Computed values

1. ZrGeO4 (C2/m): DFT-HSE06 theoretical Eg (direct) 5.697 eV, median energy of optical excitations 10.81 eV
2. epsilon-Bi2O3 (Pccn), +2% uniaxial strain along [100], other dimensions held: DFT-r2SCAN theoretical Eg (direct) 2.639 eV [experiment: unstrained Bi2O3 (β, tetragonal, P-421c): band gap 2.58 eV]